When the (0 0 1) B19 PtTi surface (#51) (14.5 Å film) is calculated with GGA-PBEsol, the surface energy γ is 1.98 J m-2.
When a neutral vacant Ru site (Vac_Ru) (next to 4 Al, 3 Nb and 1 Ti) in Al₂NbRu₄Ti (#166) (32-atom cell) is calculated with GGA-PBE (remark: doubtful), the mean density of states in a window of roughly ±0.4 eV centred on EF is 0.520 states/eV per atom.
When a Hg atom occupying a Zn lattice site (Hg_Zn) (site 1 of 5) in SeTe₄Zn₅ (#160) (1 in 20) is calculated with GGA-PBE (remark: doubtful: it includes the strain energy of another functional's geometry), the substitutional energy is 0.82 eV.
When the neutral Te self-interstitial (Teᵢ) in Pt₂S₂SeTe (#6) (24-atom cell, from the pure elements) is calculated with MACE-MPA-0 (machine-learned potential) (remark: doubtful: it includes the strain energy of another functional's geometry), the E_f is 3.56 eV.
We ran HSE06@PBE on a (110) film of LiAlF4 (about 9 Å thick, with H for the outermost F) and found that its electron affinity (EA) is 1.52 eV.
We ran MS2 on the (0 0 1) rock-salt indium(III) nitride surface (13.9 Å film) (remark: doubtful: it includes the strain energy of another functional's geometry) and found that its surface energy γ is 0.98 J m-2.
We ran r2SCAN meta-GGA on the (112̄0) SSn₂Te surface (#166) (8.5 Å film) and found that its electron affinity (EA) is 3.81 eV.
When a free-standing 2D crystal of MoReS₄ (#8) (1 layer) is calculated with PBE+D3(BJ), the ⟨dNN⟩ is 2.391 angstrom, the z_max − z_min of the atomic positions is 3.304 angstrom, the lattice parameter a is 3.102 angstrom and the b-axis lattice constant is 5.493 angstrom.
When the (1 1 0) zinc-blende tin carbide surface (#216) (7.1 Å film, hydrogen-capped) is calculated with HSE06@PBE, the IP is 5.03 eV.
We ran PBE+D3(BJ) on a free-standing 2D crystal of HfS₄Zr (#12) (1 layer) and found that its IP is 6.37 eV.
We ran GGA-PBEsol on the (112̄0) AlN₂W surface (#156) (8.9 Å film) and found that its surface energy γ is 1.50 J m-2.
We ran PET-OMat-S (machine-learned potential) on neutral antisite Cu on the Al sublattice (Cu_Al) (site 3 of 4) in Al₇Cu (#12) (32-atom cell, Cu-rich) and found that its E_f is -0.24 eV.
We ran GGA-PBEsol on B2 HfCo (Pm-3m) (remark: not the ground state) and found that its lattice parameter a is 3.105 angstrom. Experimentally, it has a = 3.164 Å (CsCl type).
When a neutral vacant La site (Vac_La) in LaCuOSe (lanthanum copper oxyselenide) (#129) (32-atom cell, from the pure elements) is calculated with GGA-PBE, the E_f is 8.00 eV.
When a neutral vacant O site (Vac_O) in gahnite (zinc aluminate) (28-atom cell) is calculated with HSE06@PBE, the theoretical max. energy gap near EF is 3.579 eV and the theoretical ε(lowest unoccupied) − ε(highest occupied) is 3.579 eV.
When the (11-20) surface of PbSnSeTe (R3m) (4.4 Å film) is calculated with SCAN (remark: doubtful: it includes the strain energy of another functional's geometry), the surface energy γ is 0.20 J m-2.